orthorhombic Ni$_{4}$HfZrSi$_{4}$ (Cmmm, orthorhombic), +0.5% [010] uniaxial strain by PBEsol → density of states within about 0.2 eV of the Fermi level 0.545 states/eV per atom, energy relative to the unstrained cell 0.191 meV/atom, uniaxial stress, positive in tension 0.901 GPa
Sc3B2N5 (I4/mmm) by PBEsol → density of states within about 0.2 eV of the Fermi level 0.206 states/eV per atom
ZrSnSe$_{4}$, ultrathin sheet by r2SCAN → density of states within about 0.2 eV of the Fermi level 0.150 states/eV per atom
hexagonal MnNiP (P$\bar{6}$2m, hexagonal) by RPBE → density of states within about 0.2 eV of the Fermi level 0.579 states/eV per atom, spin polarisation near the Fermi level -65.50 %, largest spin moment on one atom 2.248 μB
Ti4Si3Ge (Cmmm), +3.6% shear strain between [010] and [001] by LDA → density of states within about 0.2 eV of the Fermi level 0.550 states/eV per atom, energy relative to the unstrained cell -0.461 meV/atom, shear stress -0.140 GPa
rhombohedral TiVCN (R3m, rhombohedral) by PBE → density of states within about 0.2 eV of the Fermi level 0.412 states/eV per atom, mean Fermi velocity 4.379 10⁵ m/s
cubic LiZnAuSn (F$\bar{4}$3m, cubic), under 6 GPa pressure by optB86b-vdW → density of states within about 0.2 eV of the Fermi level 0.226 states/eV per atom, mean Fermi velocity 10.81 10⁵ m/s
orthorhombic TaWCr$_{2}$P$_{4}$ (Amm2, orthorhombic), under 9 GPa pressure by r2SCAN → density of states within about 0.2 eV of the Fermi level 0.368 states/eV per atom
CuBiSe2 (P3m1) by PBE → density of states within about 0.2 eV of the Fermi level 0.430 states/eV per atom
NbSnTe4 (P3m1), +1.5% biaxial strain in the (0001) plane by revPBE → density of states within about 0.2 eV of the Fermi level 0.824 states/eV per atom
MnIrAl2 (P4/mmm), on the lattice of MnNiAl2 by PBEsol → density of states within about 0.2 eV of the Fermi level 0.507 states/eV per atom, mean Fermi velocity 4.443 10⁵ m/s, spin polarisation near the Fermi level -67.73 %, largest spin moment on one atom 1.465 μB
NiAs-type CrTe (P63/mmc), +2% biaxial strain in the (0001) plane, other dimensions held by PBEsol (remark: not the ground state) → density of states within about 0.2 eV of the Fermi level 1.214 states/eV per atom, mean Fermi velocity 3.028 10⁵ m/s, largest spin moment on one atom 3.733 μB [experimental value: unstrained CrTe (NiAs type, P63/mmc): ordered moment 2.45 μB (for Cr)]